Simulation summary

Q: What does r²SCAN give for Sb_Si at the (011) twin boundary of MnP-type NiSi (solute coverage of one atom per 0.66 nm²) (remark: not checked against measurements)?
A: The E$_{seg}$,min (from a substitutional site in bulk NiSi, negative if bound) is -0.24 eV.